Computed values

| crystal | space group | case | experiment | functional | remark | result |
|---|---|---|---|---|---|---|
| KHS | #160 | (11-20) face, 7.4 Å slab | - | HISS | - | theoretical VBM–CBM gap 4.42 eV |
| Ba2MgAu | #160 | (11-20) face, 9.5 Å slab | - | HISS | doubtful: it includes the strain energy of another functional's geometry | surface energy γ 0.42 J/m² |
| Y3PdAg2 | #164 | (11-20) face, 10.0 Å slab | - | DFT-r2SCAN | - | surface energy γ 1.05 J/m² |
| VNbO4 | Cmm2 | (100) surface, 9.9 Å film | - | DFT-r2SCAN | - | mean density of states in a window of roughly ±0.2 eV centred on EF 0.269 states/eV per atom; spin polarization P close to the Fermi level 49.76 %; largest on-site spin moment 2.002 μB |
| Au2In2Bi | #36 | - | - | DFT-r2SCAN | - | lattice parameter a 4.110 Å; b-axis lattice constant 19.35 Å; lattice parameter c 6.004 Å; mass density 11.58 g/cc; mean NN distance 2.860 Å; minimum interatomic distance 2.833 Å |
| ZrVS4 | #7 | - | - | DFT-HSE06 | - | largest on-site spin moment 1.483 μB |
| PdTl2F5 | #123 | neutral fluorine self-interstitial, 32-atom supercell, referenced to the pure elements | - | SCAN+rVV10 | doubtful: it includes the strain energy of another functional's geometry | formation enthalpy -2.21 eV |
| Ga3As2Sb | P-4m2 | neutral As vacancy (site 3 of 3), 24-atom cell, from the pure elements | - | DFT (LDA) | doubtful: it includes the strain energy of another functional's geometry | formation enthalpy 3.05 eV |
| Ni3Ge | #139 | - | Ni3Ge (Pm-3m): formation enthalpy -117 kJ/mol | DFT-r2SCAN | - | ΔEf -0.20 eV/atom |
| NiBF5 | #15 | - | - | r²SCAN+rVV10 | - | total spin magnetic moment of the cell 8 μB; largest on-site spin moment 1.765 μB |
| Ta2WCu | - | (110) surface slab, ~9 Å thick, outermost Cu replaced by Rh | - | DFT (LDA) | - | work function 4.73 eV |
| Ta5WRu4 | #123 | (101) face, 9.4 Å slab | - | mBEEF | - | mean density of states in a window of roughly ±0.2 eV centred on EF 0.720 states/eV per atom |
| Zr2Ti3V3N4 | #6 | boron dopant on a nitrogen site (next to 2 Ti and 4 V), on 1 of 8 sublattice sites | - | DFT (LDA) | - | mean density of states in a window of roughly ±0.4 eV centred on EF 0.648 states/eV per atom |
| Ca2PtO4 | #65 | neutral calcium vacancy, 28-atom supercell | - | DFT-PBEsol | doubtful: the moment doesn't fit the electron count, so bands are partly filled on this k-mesh | theoretical largest energy gap near the Fermi level 1.160 eV; theoretical HOMO-LUMO gap 0.000 eV |
| VWTaC3 | #156 | chromium dopant on a vanadium site, on 1 of 4 sublattice sites | - | WC | - | mean density of states in a window of roughly ±0.4 eV centred on EF 0.490 states/eV per atom; spin polarization P close to the Fermi level 2.61 %; total spin magnetic moment of the cell 1.344 μB; largest on-site spin moment 1.719 μB |
| IrIn3 | #62 | (010) face, 4.2 Å slab | - | DFT-PBEsol | - | mean NN distance 2.703 Å; slab thickness between the outermost nuclei 3.350 Å; minimum interatomic distance 2.682 Å |